Computed values

C15 NbCr2 (space group Fd-3m) was studied in BEEF-vdW, where its electronic density of states near the Fermi level (within about 0.2 eV) equals 1.202 states/eV per atom. Within SOGGA, Ta₂NiIrPt₂Zn₂ (space group C222, no. 21) (-0.8% (001) biaxial strain) is found to have an electronic density of states near the Fermi level (within about 0.2 eV) of 0.595 states/eV per atom, a strain-induced change in total energy of 2.682 meV atom⁻¹ and an average in-plane normal stress (+ tensile, − compressive) of -3.675 GPa.